Computed values

| crystal | space group | theory | magnetic moment [Bohr magnetons per atom] |
|---|---|---|---|
| N1 P1 W1 | Pnma, no. 62 | HSE06 hybrid DFT | 0.00 |